DFT results

Task: estimate the DFT (PBE) result for SiSn (P63mc) (remark: doubtful: it includes the strain energy of another functional's geometry).
Answer: energy relative to the P$\bar{3}$m1 phase -89.56 meV atom⁻¹

Q: What does WC give for Li1 Mg2 (P$\bar{6}$2m, #189) (remark: doubtful: it includes the strain energy of another functional's geometry)?
A: The energy relative to the P$\bar{3}$m1 phase is -14.13 meV atom⁻¹.

Q: What does MACE-MPA-0 (machine-learned potential) give for α-NiS (P6$_{3}$/mmc, #194) (started as P63mc)?
A: The energy relative to the P$\bar{3}$m1 phase is 0.00 meV atom⁻¹.

Q: What does DFT (r2SCAN) give for Sb1 Te1 (Fm$\bar{3}$m, #225) (remark: doubtful: it includes the strain energy of another functional's geometry)?
A: The energy relative to the P$\bar{3}$m1 phase is 139.1 meV atom⁻¹.

Q: What does DFT (PBE) give for Al3 Cu1 (P4/mmm, #123) (remark: doubtful: it includes the strain energy of another functional's geometry)?
A: The energy relative to the P$\bar{3}$m1 phase is -68.06 meV atom⁻¹.

Q: What does PBE+D4 give for Bi1 Se1 (P2$_{1}$/c, #14) (remark: doubtful: it includes the strain energy of another functional's geometry)?
A: The energy relative to the P$\bar{3}$m1 phase is 149.5 meV atom⁻¹.

Task: estimate the rSCAN result for wurtzite CuI (P63mc) (remark: doubtful: it includes the strain energy of another functional's geometry).
Answer: energy relative to the P$\bar{3}$m1 phase 3.18 meV atom⁻¹

Task: estimate the DFT (PBE) result for Li1 S2 Sb1 (P4/mmm, #123) (remark: doubtful: it includes the strain energy of another functional's geometry).
Answer: energy relative to the P$\bar{3}$m1 phase -8.75 meV atom⁻¹